magnesite (MgCO3) [R-3c] was studied in r²SCAN+rVV10, where its hole mass (harmonic mean over directions) equals 3.029 m_e. monoclinic Mg1 O3 Zn2 [Cc, No. 9] was studied in DFT-PBEsol, where its hole mass (harmonic mean over directions) equals 0.726 m_e. monoclinic Al1 Ga1 Se3 [Cm, No. 8] was studied in DFT (LDA), where its hole mass (harmonic mean over directions) equals 0.707 m_e. rhombohedral Mg1 O6 Sn1 Zn3 [R3m, No. 160] was studied in DFT-PBEsol (remark: doubtful: the gap is so narrow that the bands may be inverted), where its hole mass (harmonic mean over directions) equals 0.493 m_e. GeTi3O8 [P312] (-4.5% uniaxial strain along [0001], other dimensions held) was studied in DFT (LDA) (remark: doubtful), where its hole mass (harmonic mean over directions) equals 2.411 m_e. Within DFT-PBE, trigonal Al1 Ga2 N3 [P3m1, No. 156] (+1.5% [112̄0] uniaxial strain) is found to have a hole mass (harmonic mean over directions) of 0.497 m_e. rock salt strontium sulphide [Fm3̄m, No. 225] (external pressure of 4.5 GPa) was studied in DFT (r2SCAN), where its hole mass (harmonic mean over directions) equals 0.530 m_e and its melting point equals 3281 K. Experimentally, SrS (cubic, Fm-3m) at ambient pressure has a melting point of 2226 °C. A freestanding sheet of Al5 In1 Se3 Te3 was studied in DFT-PBEsol, where its hole mass (harmonic mean over directions) equals 2.293 m_e. tetragonal Ag1 Al2 Cu1 Se4 [I4̄, No. 82] (-2% isotropic strain within the (001) plane) was studied in DFT-PBEsol, where its hole mass (harmonic mean over directions) equals 0.340 m_e, its energy relative to the unstrained cell equals 4.006 meV/atom and its mean in-plane stress, positive in tension equals -1.413 GPa. Within GLLB-SC, monoclinic S1 Se1 Sn1 [Cc, No. 9] (+1.6% uniaxial deformation along [010], cell otherwise fixed) (remark: doubtful) is found to have a hole mass (harmonic mean over directions) of 0.708 m_e. Within revPBE, LiZnP [F-43m] is found to have a hole mass (harmonic mean over directions) of 0.222 m_e, a shear modulus (Hill average) of 48.40 GPa, a Young's modulus (Hill average) of 114.7 GPa, an elastic constant C11 of 120.5 GPa and an elastic constant C12 of 30.58 GPa. monoclinic O8 Si1 Ti3 [C2/m, No. 12] (at the lattice parameters of Sn₃SiO₈) was studied in DFT (r2SCAN), where its hole mass (harmonic mean over directions) equals 2.100 m_e. Within DFT (LDA), Hg3Zn5S8 [Pm] (+3% uniaxial strain along [010]) is found to have a hole mass (harmonic mean over directions) of 0.260 m_e, an energy relative to the unstrained cell of 3.792 meV/atom and a uniaxial stress, positive in tension of 2.009 GPa. rhombohedral Al2 In2 N5 Sc1 [R3m, No. 160] was studied in DFT-PBEsol, where its hole mass (harmonic mean over directions) equals 0.581 m_e. Within DFT (r2SCAN), YIn2GaO6 [R3] is found to have a hole mass (harmonic mean over directions) of 1.871 m_e. Within DFT-PBEsol, rhombohedral Al1 Bi2 Fe1 O6 [R3, No. 146] (+6.75% [11̄00]/[0001] shear strain) (remark: doubtful) is found to have a hole mass (harmonic mean over directions) of 2.653 m_e. Within DFT-PBE, tetragonal Ca1 O6 Pb1 Zr2 [P4/mmm, No. 123] (remark: doubtful) is found to have a hole mass (harmonic mean over directions) of 1.832 m_e. Within DFT (r2SCAN), monoclinic Pt1 S4 Ti1 [P2/m, No. 10] is found to have a hole mass (harmonic mean over directions) of 0.474 m_e. monoclinic F2 O1 Sn2 [C2/m, No. 12] was studied in DFT (LDA) (remark: doubtful: the k-points may have missed a band edge, or a crossing of bands), where its hole mass (harmonic mean over directions) equals 0.757 m_e. trigonal B1 Ga2 N4 Sc1 [P3m1, No. 156] (at the lattice parameters of Ga₂AlBN₄) was studied in r²SCAN+rVV10, where its hole mass (harmonic mean over directions) equals 0.646 m_e. rhombohedral Al3 In1 O6 [R3, No. 146] ((101̄0) biaxial strain, ε∥ = +1.5%, ε⊥ = 0) was studied in DFT-PBEsol (remark: doubtful), where its hole mass (harmonic mean over directions) equals 2.173 m_e. Within GLLB-SC, hexagonal S2 Sn1 Zn1 [P6̄m2, No. 187] (external pressure of 1.5 GPa) (remark: doubtful) is found to have a hole mass (harmonic mean over directions) of 0.567 m_e. Within DFT-PBE, monoclinic Au1 Na1 Te4 [P2/c, No. 13] is found to have a hole mass (harmonic mean over directions) of 0.582 m_e. Within DFT-PBE, orthorhombic O4 Sc4 Se1 Te1 [Cmmm, No. 65] (remark: doubtful) is found to have a hole mass (harmonic mean over directions) of 0.460 m_e. ZnN2O6 [Pa-3] (-4.5% biaxial strain in the (110) plane) was studied in DFT-PBEsol, where its hole mass (harmonic mean over directions) equals 2.946 m_e, its energy relative to the unstrained cell equals 11.50 meV/atom and its mean in-plane stress, positive in tension equals -3.082 GPa. Within DFT-PBEsol, SnGa4Se7 [Pc] (+0.5% uniaxial strain along [001]) (remark: doubtful) is found to have a hole mass (harmonic mean over directions) of 1.372 m_e. Within DFT-PBEsol, hexagonal In1 O3 Sc1 [P6₃/mmc, No. 194] (at the lattice parameters of InGaO₃) (remark: doubtful) is found to have a hole mass (harmonic mean over directions) of 1.314 m_e. orthorhombic scandium orthoniobate [Cmmm, No. 65] was studied in mBJ, where its hole mass (harmonic mean over directions) equals 2.382 m_e. orthorhombic I2 K2 P2 Zn3 [Ima2, No. 46] was studied in DFT-PBE, where its hole mass (harmonic mean over directions) equals 0.894 m_e. Within PBE+D3(BJ), trigonal Hf2 S1 Se3 [P3m1, No. 156] (remark: doubtful: the gap is so narrow that the bands may be inverted) is found to have a hole mass (harmonic mean over directions) of 0.249 m_e. Within GLLB-SC, a sheet of WMoSe4 (+3% biaxial strain in its plane) (remark: doubtful) is found to have a hole mass (harmonic mean over directions) of 1.934 m_e. trigonal Mg1 O6 Zn5 [P3m1, No. 156] ((0001) biaxial strain, ε∥ = +2%, ε⊥ = 0) was studied in DFT-PBE, where its hole mass (harmonic mean over directions) equals 0.559 m_e, its energy relative to the unstrained cell equals 8.406 meV/atom and its mean in-plane stress, positive in tension equals 5.400 GPa.